{"compound": "amorphous In-Ga-Zn-O (In:Ga:Zn = 2:2:1)", "system": "In atom (bonded to 6 O; 3.98 Å from the defect) at interstitial H (charge -1; as H on metal; nearest metals Zn at 1.6 Å, In at 2.0 Å, In at 3.3 Å, Ga at 3.4 Å and In at 3.6 Å)", "method": "r²SCAN", "remark": "such values missed their lab check, which had only other elements; a learned potential made the glass; usually not the lowest form at this charge; includes a lasting rearrangement of the glass; the sign means little, as η is near 1", "¹¹⁵In C_Q [MHz]": 149, "EFG asymmetry parameter η": 0.95}
{"compound": "low-density amorphous InGaZnO4 (4.75 g/cm³)", "system": "In atom (bonded to 5 O at 2.01 to 2.35 Å), melt-quench model no. 2, without defects", "method": "r²SCAN", "remark": "such values missed their lab check, which had only other elements; a learned potential made the glass", "¹¹⁵In C_Q [MHz]": -190, "EFG asymmetry parameter η": 0.33}
{"compound": "amorphous In-Ga-Zn-O (In:Ga:Zn = 10:1:1)", "system": "In atom (bonded to 6 O at 2.13 to 2.43 Å), melt-quench model no. 2, without defects", "method": "r²SCAN with semicore states", "remark": "such values missed their lab check, which had only other elements; a learned potential made the glass", "¹¹⁵In C_Q [MHz]": 222}
{"compound": "amorphous In-Ga-Zn oxide (In:Ga:Zn = 2:1:1)", "system": "In atom (bonded to 5 O; 2.54 Å from the defect) at interstitial H (charge +1; as a hydroxyl; nearest metals Zn at 2.5 Å, In at 2.5 Å, In at 2.6 Å, Ga at 2.7 Å and In at 3.1 Å)", "method": "r²SCAN", "remark": "such values missed their lab check, which had only other elements; a learned potential made the glass", "¹¹⁵In C_Q [MHz]": -204, "EFG asymmetry parameter η": 0.73}
{"compound": "amorphous In2O3", "system": "In atom (bonded to 6 O; 2.72 Å from the defect) (the lower in coupling of 2 such) at interstitial H (charge +1; as a hydroxyl; nearest metals In at 2.7 Å, In at 2.7 Å, In at 2.7 Å, In at 2.8 Å and In at 2.9 Å)", "method": "HSE06 on r²SCAN geometries", "remark": "such values missed their lab check, which had only other elements; a learned potential made the glass; the sign means little, as η is near 1", "¹¹⁵In C_Q [MHz]": -173}
{"compound": "amorphous In-Ga-Zn-O (In:Ga:Zn = 5:1:6)", "system": "In atom (bonded to 6 O; 3.72 Å from the defect) at an O vacancy (charge 0; the missing O was bonded to 1 In, 1 Ga and 1 Zn; nearest metals Ga at 1.5 Å, Zn at 1.7 Å, In at 2.4 Å, Zn at 3.2 Å and In at 3.7 Å)", "method": "LAK on r²SCAN geometries", "remark": "such values missed their lab check, which had only other elements; a learned potential made the glass; the sign means little, as η is near 1", "¹¹⁵In C_Q [MHz]": 203}
{"compound": "amorphous In-Ga-Zn-O (In:Ga:Zn = 1:2:1)", "system": "In atom (bonded to 6 O; 3.59 Å from the defect) at interstitial H (charge -1; as a hydroxyl; nearest metals Ga at 2.5 Å, Ga at 2.6 Å, Ga at 2.6 Å, In at 2.7 Å and Ga at 3.4 Å)", "method": "HSE06 on r²SCAN geometries", "remark": "such values missed their lab check, which had only other elements; a learned potential made the glass; metals trap two of the electrons, and in HSE06 such forms are almost never as stable as charge +1; includes a lasting rearrangement of the glass", "¹¹⁵In C_Q [MHz]": 190}
{"compound": "amorphous In-Ga-Zn-O (In:Ga:Zn = 3:1:2)", "system": "In atom (with a share of the trapped electrons; neighbours O at 2.13, 2.14 and 2.26 Å; nearest metal Zn at 2.57 Å; 2.4 Å from the defect) at interstitial H (charge -1; as a hydroxyl; nearest metals In at 2.4 Å, In at 2.5 Å, Ga at 2.6 Å, Zn at 2.7 Å and Zn at 2.8 Å)", "method": "r²SCAN", "remark": "such values missed their lab check, which had only other elements; a learned potential made the glass; metals trap two of the electrons, and in HSE06 such forms are almost never as stable as charge +1", "¹¹⁵In C_Q [MHz]": -410, "EFG asymmetry parameter η": 0.55}
{"compound": "amorphous In-Ga-Zn-O (In:Ga:Zn = 4:1:1)", "system": "In atom (bonded to 6 O; 3.02 Å from the defect) at interstitial H (charge -1; as H on metal; nearest metals Zn at 1.7 Å, In at 2.3 Å, In at 2.4 Å, In at 2.5 Å and In at 3.0 Å)", "method": "HSE06 on r²SCAN geometries", "remark": "such values missed their lab check, which had only other elements; a learned potential made the glass; usually not the lowest form at this charge; includes a lasting rearrangement of the glass; the sign means little, as η is near 1", "¹¹⁵In C_Q [MHz]": -121}
{"compound": "amorphous In-Ga-Zn oxide (In:Ga:Zn = 4:2:3)", "system": "In atom (bonded to 5 O; to 6 O without the defect; 2.56 Å from the defect) at an O vacancy holding two H (charge +2; as one H on metal and a hydroxyl; the missing O was bonded to 4 In; nearest metals In at 2.1 Å, In at 2.3 Å, In at 2.6 Å, In at 2.6 Å and In at 3.3 Å)", "method": "r²SCAN", "remark": "such values missed their lab check, which had only other elements; a learned potential made the glass", "¹¹⁵In C_Q [MHz]": 227, "EFG asymmetry parameter η": 0.37}
{"compound": "amorphous indium gallium oxide with an atomic In:Ga ratio of 3:1", "system": "In atom (bonded to 4 O; to 5 O without the defect; 2.47 Å from the defect) at an O vacancy (charge +2; the missing O was bonded to 2 In and 1 Ga; nearest metals In at 2.5 Å, In at 2.6 Å, Ga at 2.9 Å, Ga at 3.1 Å and In at 3.5 Å)", "method": "LAK on r²SCAN geometries", "remark": "such values missed their lab check, which had only other elements; a learned potential made the glass", "¹¹⁵In C_Q [MHz]": -262}
{"compound": "amorphous In-Ga-Zn-O (In:Ga:Zn = 2:1:2)", "system": "In atom (neighbours O at 2.01, 2.06, 2.16 and 2.22 Å; nearest metal Zn at 3.02 Å; 2.54 Å from the defect) at an O vacancy (charge +2; the missing O was bonded to 3 In; nearest metals In at 2.5 Å, In at 2.5 Å, In at 2.5 Å, In at 3.3 Å and Zn at 3.4 Å)", "method": "HSE06 on r²SCAN geometries", "remark": "such values missed their lab check, which had only other elements; a learned potential made the glass; includes a lasting rearrangement of the glass", "¹¹⁵In C_Q [MHz]": 675, "EFG asymmetry parameter η": 0.61}
{"compound": "amorphous In-Ga-Zn-O (In:Ga:Zn = 1:3:2)", "system": "In atom (bonded to 6 O; 3.14 Å from the defect) at an O vacancy holding two H (charge +2; as one H on metal and a hydroxyl; the missing O was bonded to 1 Ga and 3 Zn; nearest metals Ga at 1.7 Å, Zn at 2.1 Å, Zn at 2.2 Å, Zn at 2.7 Å and Ga at 3.0 Å)", "method": "HSE06 on r²SCAN geometries", "remark": "such values missed their lab check, which had only other elements; a learned potential made the glass; includes a lasting rearrangement of the glass", "¹¹⁵In C_Q [MHz]": 190}
{"compound": "amorphous In-Ga-Zn-O (In:Ga:Zn = 3:1:1)", "system": "In atom (with a share of the trapped electrons; neighbours O at 2.12, 2.12, 2.23, 2.33 and 2.64 Å; nearest metal In at 2.78 Å; 3.52 Å from the defect) at interstitial H (charge -1; as a hydroxyl; nearest metals Zn at 2.5 Å, Ga at 2.5 Å, Zn at 2.5 Å, In at 2.6 Å and In at 2.8 Å)", "method": "LAK on r²SCAN geometries", "remark": "such values missed their lab check, which had only other elements; a learned potential made the glass; it may ionize in a larger cell; metals trap two of the electrons, and in HSE06 such forms are almost never as stable as charge +1; includes a lasting rearrangement of the glass", "¹¹⁵In C_Q [MHz]": -267, "EFG asymmetry parameter η": 0.32}
{"compound": "amorphous In-Ga-Zn-O (In:Ga:Zn = 1:4:1)", "system": "In atom (with a share of the trapped electrons; neighbours O at 2.13, 2.24 and 2.24 Å; nearest metal In at 2.82 Å; 2.6 Å from the defect) at interstitial H (charge -1; as a hydroxyl; nearest metals Ga at 2.4 Å, Ga at 2.5 Å, In at 2.6 Å, Ga at 2.7 Å and In at 2.9 Å)", "method": "r²SCAN", "remark": "such values missed their lab check, which had only other elements; a learned potential made the glass; metals trap two of the electrons, and in HSE06 such forms are almost never as stable as charge +1; includes a lasting rearrangement of the glass", "¹¹⁵In C_Q [MHz]": -353, "EFG asymmetry parameter η": 0.36}
{"compound": "amorphous In-Ga-Zn-O (In:Ga:Zn = 3:2:1)", "system": "In atom (bonded to 5 O; 2.62 Å from the defect) at an O vacancy (charge 0; the missing O was bonded to 3 In and 1 Ga; nearest metals In at 1.4 Å, Ga at 2.1 Å, In at 2.3 Å, In at 2.6 Å and Zn at 3.3 Å)", "method": "r²SCAN", "remark": "such values missed their lab check, which had only other elements; a learned potential made the glass; it may ionize in a larger cell", "¹¹⁵In C_Q [MHz]": 198, "EFG asymmetry parameter η": 0.68}